First-principles data

Task: estimate the HSE06 hybrid DFT result for monoclinic MnTiVS4 in Cm.
Answer: theoretical Eg (direct) 0.79 eV

Task: estimate the r²SCAN+rVV10 result for trigonal Rb3KW2S8 in P-3m1.
Answer: effective mass of electrons 2.00 m0

Q: What does r2SCAN meta-GGA give for orthorhombic Ca2AgGaF8 in Cmmm?
A: The theoretical VBM–CBM gap is 3.0 eV.

Q: What does r2SCAN meta-GGA give for YNbCo2Sb2 in Pmn21?
A: The bandgap pressure coefficient αP is 6.0 meV/GPa, the theoretical bandgap volume deformation potential αV is -0.74 eV and the bulk modulus (K) is 124 GPa.